Computed values

With LC-ωPBE-D3(BJ)/SMD//B3LYP-D4 with no outer waters, we obtain for the aqueous conversion of [MoO2(C4H4O5)(H2O)2] (distorted octahedral, singlet, ligand bound by 1 alcohol O and 1 carboxyl O, protonated at carboxyl O) to [MoO2(C4H5O5)(OH)(H2O)] (octahedral, singlet, ligand bound by 1 alcohol OH and 1 carboxyl O, protonated at carboxyl O and coordinated alcohol O) (balanced by liquid water; ligand, in any protonation state: L-malate) (remark: not checked against measurements) a standard ΔG at 25 °C of -6.0 kJ mol⁻¹.
Calculations on the dissociation of aqueous C₆H₆N₃⁺ into H⁺ and C₆H₅N₃ (ligand, in any protonation state: benzotriazole) with ωB97M-V/SMD//B3LYP-D4 with no outer waters and a literature proton hydration energy (remark: this method missed its lab check; the method's mean absolute error on like measurements is 3.0 log units) yield an acidity constant pK_a at 25 °C of -3.9 and a standard reaction free energy ΔG° at 25 °C of -22.5 kJ mol⁻¹.